Simulation summary

| Formula | Theory | Remark | Reaction energy E$_{rxn}$, non-interacting separate adsorbates [eV] |
|---|---|---|---|
| reaction Mo(C6H6)2* + O* → Mo(cyclo[CCHCHCHCHCH])(C6H6)* + OH* on Mo(110) | rev-vdW-DF2 | this method puts whole depositions too far uphill | -2.47 |
| loss of one Br atom from adsorbed SiBrN(CH$_3$)$_2$ to the surface, forming SiN(CH$_3$)$_2$* and Br*, on Si-terminated Mo$_3$Si(110) | r²SCAN+rVV10//rev-vdW-DF2 | not checked against measurements | 0.21 |